DFT results

With rev-vdW-DF2, we obtain for a lone tin adatom on a hexagonal BN monolayer (remark: the same calculation in r2SCAN+rVV10 missed its lab check on metal adatoms) an energy change on adsorbing an isolated atom on the surface (negative if bound) of -0.518 eV.
Calculations on a single Co adatom on Cu(111) with Ru in a quarter of its top layer with PBEsol (remark: the same calculation in r2SCAN+rVV10 missed its lab check on metal adatoms; the added element's arrangement is assumed) yield an energy change on adsorbing an isolated atom on the surface (negative if bound) of -4.082 eV.
With r²SCAN+rVV10, we obtain for an Al adatom on Mo(211) (remark: this method missed its lab check on metal adatoms; the slab's magnetism may be an artefact) an energy change on adsorbing an isolated atom on the surface (negative if bound) of -4.862 eV.
With r²SCAN+rVV10, we obtain for an isolated tantalum adatom on the (0001) surface of titanium subjected to 3% tensile biaxial strain (remark: this method missed its lab check on metal adatoms; functionals disagree on its spin) an energy change on adsorbing an isolated atom on the surface (negative if bound) of -5.842 eV.
With r²SCAN+rVV10, we obtain for an adsorbed Sb monomer on the p(2×2) buckled-dimer phase of clean Si(100) (remark: not checked against measurements; the adatom is metastable, as it's lower once it enters or rearranges the surface) an energy change on adsorbing an isolated atom on the surface (negative if bound) of -2.995 eV.
With PBEsol, we obtain for a S adatom on Al(110) (remark: not checked against measurements) an energy change on adsorbing an isolated atom on the surface (negative if bound) of -5.260 eV.
With r²SCAN+rVV10, we obtain for an Y adatom on Fe(100) (remark: this method missed its lab check on metal adatoms) an energy change on adsorbing an isolated atom on the surface (negative if bound) of -4.195 eV.